Mn4SiO4(TeO3)Br2 in P2_1/m
functional: r²SCAN+U+rVV10
average atomic basin volume of manganese from Bader analysis: 10.8 Å³
average atomic basin volume of silicon from Bader analysis: 2.8 Å³
average atomic basin volume of oxygen from Bader analysis: 13.9 Å³
average atomic basin volume of tellurium from Bader analysis: 19.7 Å³
average atomic basin volume of bromine from Bader analysis: 32.7 Å³

SrLa3Ge8 in P-4m2
functional: r²SCAN
average atomic basin volume of strontium from Bader analysis: 19.6 Å³
average atomic basin volume of lanthanum from Bader analysis: 23.9 Å³
average atomic basin volume of germanium from Bader analysis: 25.2 Å³

LaNiZn in C2/m
functional: r²SCAN
enthalpy of formation: -0.38 eV per atom

La3RhPd2In2Sn in Amm2
functional: r²SCAN
La 5d orbital occupancy per atom: 2.1
EF-referenced center of mass of the occupied La 5d partial DOS: -2.23 eV
La 4f orbital occupancy per atom: 0.2
EF-referenced center of mass of the occupied La 4f partial DOS: -1.68 eV
Rh 4d orbital occupancy per atom: 8.4
EF-referenced center of mass of the occupied Rh 4d partial DOS: -2.20 eV

CuSbOS in P4/nmm
functional: r²SCAN
distance to the convex hull: 116 meV/atom
E_coh: 3.71 eV per atom
density ρ: 6.39 g/cc
formation energy E_f calculated with spin–orbit coupling (SOC): -0.640 eV per atom

Zr3SnS in Pnma
functional: r²SCAN
cell volume per atom: 20.8 Å³ per atom

ZrNi3Zn9 in C2/m
functional: r²SCAN
enthalpy of formation: -0.26 eV per atom

Ca2LaZn4 in Immm
functional: r²SCAN
Vzz(Ca): -0.31 ×10²¹ V/m²
calcium electric field gradient (EFG) asymmetry parameter: 0.07
magnitude of CQ(Ca): 0.304 MHz
max. NQR freq. (Ca): 0.065 MHz
Vzz(La): 4.65 ×10²¹ V/m²
lanthanum electric field gradient (EFG) asymmetry parameter: 0.60

Sr2YPd4Ge3 in P-4m2
functional: r²SCAN
second-order elastic constant C11: 128 GPa
second-order elastic constant C12: 49.8 GPa
second-order elastic constant C13: 73.7 GPa
second-order elastic constant C33: 120 GPa
second-order elastic constant C44: 27.6 GPa
second-order elastic constant C66: 36.2 GPa

InAlO3 in P6_3/mmc
functional: r²SCAN
In 5s orbital occupancy per atom: 0.5
indium 5s band centre (filled states only, valence band top at zero): -4.96 eV
In 5p orbital occupancy per atom: 0.7
indium 5p band centre (filled states only, valence band top at zero): -3.28 eV
Al 3p orbital occupancy per atom: 0.7
aluminum 3p band centre (filled states only, valence band top at zero): -3.91 eV

MgPd3Au4 in C222
functional: r²SCAN
Pd 4d orbital occupancy per atom: 9.5
EF-referenced center of mass of the occupied Pd 4d partial DOS: -2.35 eV
Au 5d orbital occupancy per atom: 9.8
EF-referenced center of mass of the occupied Au 5d partial DOS: -4.37 eV

Sr3Cu4Ga4 in I-43m
functional: r²SCAN
average QTAIM charge of Sr: 1.31 e
average QTAIM charge of Cu: -0.44 e
average QTAIM charge of Ga: -0.55 e

Ag2HgGeS4 in I-42m
functional: r²SCAN
Ge 4p orbital occupancy per atom: 2.1
S 3p orbital occupancy per atom: 4.8
sulfur 3p band centre (filled states only, valence band top at zero): -3.12 eV

MgTiPt14 in P4/mmm
functional: r²SCAN
DOS at the Fermi level (SOC included): 1.02 per eV per atom
cohesive energy with SOC: 5.29 eV per atom

Rb2Sn2(NH3) in P21/c
functional: r²SCAN+rVV10
electron effective mass me* along the b direction: 0.34 m_e
effective mass of electrons along the crystallographic c axis: 0.38 m_e
electron effective mass perpendicular to the bc plane: 0.53 m_e

double perovskite NiMnSc2O6
functional: r²SCAN+U shifted to the HSE06 gap
refractive index in the long-wavelength limit: 2.34
clamped-ion dielectric permittivity ε(∞): 5.47
optical constant n at 589 nm: 2.46
Δn (long-wavelength limit): 0.075
Δn(589 nm): 0.089
Abbe number Vd: 13